First-principles data

LiZnAsO4·H2O (Pna21) by r²SCAN → strongest infrared line 831 cm-1, strongest infrared line's intensity 643 km/mol, total infrared intensity 5287 km/mol, highest polar longitudinal frequency 3704 cm-1